At the DFT-r2SCAN level, amorphous iron-yttrium-boron (65 at.% Fe, 17 at.% Y and 18 at.% B) (remark: a learned potential made the glass) shows a mass density of 6.377 g cm⁻³, an average coordination number Z of 11.5, an average bond length of 2.643 Å and a formation energy E_f of 0.0416 eV/atom.
At the DFT-r2SCAN level, non-crystalline Si21.1Ta8.6Ti2.2O68.1 (remark: a learned potential made the glass) shows an energy of formation of -2.934 eV/atom.
At the r2SCAN with HSE06's shift level, amorphous Zr41Hf32Ba27 oxynitride with 47% N (remark: a learned potential made the glass) shows a computed optical band gap Eg from the Tauc plot of 3.14 eV and a n(633 nm) of 2.348.
According to r2SCAN+rVV10, non-crystalline germanium-arsenic-selenium (11 at.% Ge, 23 at.% As and 66 at.% Se) (remark: a learned potential made the glass) has a mass density of 4.310 g cm⁻³, a Young's modulus E of 13.9 GPa, an average coordination number Z of 2.45, an average bond length of 2.404 Å and a formation energy E_f of -0.0832 eV/atom.